Calculated properties

r²SCAN gives an In atom (bonded to 6 O; 2.61 Å from the defect) at interstitial H (charge +1; as a hydroxyl; nearest metals Zn at 2.3 Å, In at 2.5 Å, In at 2.6 Å, Ga at 2.8 Å and Zn at 3.0 Å) in amorphous InGaZnO₄ (remark: such values missed their lab check, which had only other elements; a learned potential made the glass) a ¹¹⁵In NQCC (C_Q) of 128 MHz and a quadrupole asymmetry parameter η of 0.48. HSE06 on r²SCAN geometries gives an In atom (bonded to 4 O; 3.88 Å from the defect) at an O vacancy holding one H (charge +1; as H on metal; the missing O was bonded to 1 In, 1 Ga and 1 Zn; nearest metals Ga at 1.8 Å, Zn at 2.0 Å, In at 2.5 Å, Zn at 3.3 Å and In at 3.8 Å) in amorphous In-Ga-Zn oxide (In:Ga:Zn = 5:1:6) (remark: such values missed their lab check, which had only other elements; a learned potential made the glass) a ¹¹⁵In NQCC (C_Q) of 290 MHz. HSE06 on r²SCAN geometries predicts that an In atom (bonded to 6 O; 3.82 Å from the defect) at interstitial H (charge +1; as a hydroxyl; nearest metals In at 2.5 Å, In at 2.6 Å, In at 2.9 Å, In at 3.1 Å and In at 3.3 Å) in amorphous In₂O₃ (remark: such values missed their lab check, which had only other elements; a learned potential made the glass; the structure isn't a minimum in HSE06) has a ¹¹⁵In NQCC (C_Q) of -192 MHz. r²SCAN with semicore states gives an In atom (bonded to 6 O at 2.10 to 2.43 Å) (the higher in coupling of 2 such) in amorphous indium gallium oxide with an atomic In:Ga ratio of 2:1 (quenched, defect-free, sample ID 1) (remark: such values missed their lab check, which had only other elements; a learned potential made the glass) a ¹¹⁵In NQCC (C_Q) of -183 MHz.